Computed values

MgAlB4 (space group P6/mmm) / HSE06 (remark: doubtful: it includes the strain energy of another functional's geometry) / ΔHf: -0.16 eV atom⁻¹